| Compound | Symmetry | Theory | Remark | Result |
|---|---|---|---|---|
| K3Bi2PuS6 | C2/m | r2SCAN+rVV10 | - | computed smallest valence-to-conduction band separation at the same k-point 1.03 eV; computed band gap including spin-orbit coupling 0.59 eV |
| Ce3CmV4O16 | C222 | r2SCAN+U | - | Cm magnetic moment 6.46 μB |
| LaAu4Zn6 | P-6m2 | r2SCAN meta-GGA | - | ΔE_f -0.4 eV per atom |
| K3YNp2Te6 | C2/m | r2SCAN+rVV10 | - | m*_DOS (electrons) 1.4 mₑ; conduction-band effective DOS at 300 K 4.3e+19 per cm³; energy of the next same-spin conduction band above the lowest conduction band 0.10 eV; effective hole mass 2.5 mₑ; hole DOS effective mass 1.9 mₑ; N_V (300 K) 6.7e+19 per cm³ |
| WIr2Zn | P4/mmm | r2SCAN meta-GGA | metallic, and in good metals electrons carry most of the heat | K/G 1.89; longitudinal wave speed c_L 5.02 km s⁻¹; transverse speed of sound 2.79 km s⁻¹; Debye velocity 3.11 km s⁻¹; Debye temp. 382 K; κ_L,min 1.0 W m⁻¹ K⁻¹ |
| V4Mn3Co | Pmmm | r2SCAN meta-GGA | - | G-modulus 94.6 GPa; modulus of elasticity 213 GPa; ν 0.13; ρ 7.01 g/cm³; B 94.2 GPa; universal elastic anisotropy (A_U) 0.08 |
| CaCoRuB2 | I-4m2 | r2SCAN meta-GGA | - | ΔE_f -0.4 eV per atom |
| Sc2Hf3Fe2 | C2/m | r2SCAN meta-GGA | - | elastic stiffness constant C46 1.3 GPa |
| HfPd8In2 | C2/m | r2SCAN meta-GGA | - | ΔE_f -0.6 eV per atom |
| C6H18O6P3RuS6 | C2/c | r2SCAN+rVV10 | - | depth of the other spin channel's band edge below the valence band maximum 0.31 eV; energy separation between the spin-up and spin-down conduction band minima 1.44 eV |
| MnPd3Cu4 | I4/mmm | r2SCAN meta-GGA | - | magnetic moment per atom 0.0 μB per atom |
| Ba2Au4AlSn3 | P-4m2 | r2SCAN meta-GGA | - | cell volume per atom 25 Å³/atom |
| Ba2AgZnN | P2_1/m | r2SCAN+rVV10 | - | cell volume per atom 27 Å³/atom |
| IrCu8 | I4/mmm | r2SCAN meta-GGA | - | Ir 5d electron count per atom (filled states) 8.4; occupied Ir 5d band center relative to the Fermi level -2.51 eV; Cu 3d electron count per atom (filled states) 9.8; occupied Cu 3d band center relative to the Fermi level -2.83 eV |
| K5IrO6 | C2/m | HSE06 hybrid DFT | - | computed smallest valence-to-conduction band separation at the same k-point 1.39 eV |
| RaFe2(P2O7)2 | P-1 | r2SCAN+U | - | magnetic moment per atom 0.0 μB per atom |
| CaAg6O8 | Fm-3m | r2SCAN meta-GGA | metallic, and in good metals electrons carry most of the heat | K/G 4.72; longitudinal wave speed c_L 5.03 km s⁻¹; transverse speed of sound 2.05 km s⁻¹; Debye velocity 2.32 km s⁻¹; Debye temp. 272 K; κ_L,min 0.79 W m⁻¹ K⁻¹ |
| CaZrP | P4/nmm | r2SCAN meta-GGA | - | principal EFG component V_zz at the Ca site -2.57 ×10²¹ V/m²; asymmetry parameter of the electric field gradient at Ca 0.00; Ca NQCC (absolute value) 2.53 MHz; highest NQR transition frequency for Ca 0.543 MHz; principal EFG component V_zz at the Zr site 1.68 ×10²¹ V/m²; asymmetry parameter of the electric field gradient at Zr 0.00 |
| Fe2CuAl2 | R-3m | r2SCAN meta-GGA | - | average partial charge on iron by Bader partitioning -0.69 e; average partial charge on copper by Bader partitioning -1.32 e; average partial charge on aluminum by Bader partitioning 1.35 e |
| Sc4Pt2In | P63/mmc | r2SCAN meta-GGA | - | computed band gap including spin-orbit coupling 0.00 eV |
| Ba2LaAlTe5 | Cmc2_1 | r2SCAN+rVV10 | - | computed E_g 1.3 eV |
| C14H21NO2S | P1 | HSE06 hybrid DFT | - | computed smallest valence-to-conduction band separation at the same k-point 4.99 eV; computed band gap including spin-orbit coupling 4.99 eV |
| YMgRhCu | F-43m | r2SCAN meta-GGA | - | volume-normalized absorption cross section of a small nanosphere in water (400–700 nm) 27 μm²/μm³; volume-normalized absorption cross section of a small nanosphere in water (700–1350 nm) 5.6 μm²/μm³ |
| Ce9YO20 | P-1 | r2SCAN meta-GGA | - | ΔE_f -3.6 eV per atom |